Formula & Space group & Case & Functional & Remark & Result \\
\hline
Zr10MnSb5 & C2 & neutral Zr vacancy (15-fold site), 32-atom cell & GGA-PBEsol & - & density of states within about 0.4 eV of the Fermi level 0.888 states/eV per atom; spin polarisation near the Fermi level 1.80 %; net spin moment of the cell 2.43 μB; largest spin moment on one atom 2.284 μB \\
Co$_2$GeZn & No. 123 & - & GGA-PBEsol & - & formation energy -0.2 eV per atom \\
Al$_5$GaSe$_6$ & No. 8 & - & r2SCAN+D3(BJ) & - & bulk modulus 31 GPa \\
Y4RuCu3 & P4/mmm & (110) surface, 9.6 Å film & BEEF-vdW & - & density of states within about 0.2 eV of the Fermi level 0.872 states/eV per atom \\
SrCoGe2O6 & C2/c & (001) surface, 5.3 Å film & GGA-PBEsol & - & theoretical band gap 0.3 eV \\
CrPt5 & P4/mmm & (110) surface, 7.7 Å film & r²SCAN & - & surface energy 2.0 J/m² \\
Ga7As2Sb5 & Cm & neutral Sb vacancy (site 1 of 5), 42-atom cell, from the pure elements & MS-PBEl & doubtful: it includes the strain energy of another functional's geometry & formation energy 2.4 eV \\
Ti3Mo3Al2 & R32 & neutral C interstitial, 32-atom cell & r²SCAN & - & density of states within about 0.4 eV of the Fermi level 0.931 states/eV per atom \\